Calculated properties

[hybrid DFT (HSE06)] intermetallic Pt4Ni5, thin film exposing the (100) face, ~8 Å slab cut parallel to the {110} planes of the cubic parent structure: calculated band-gap energy = 0.00 eV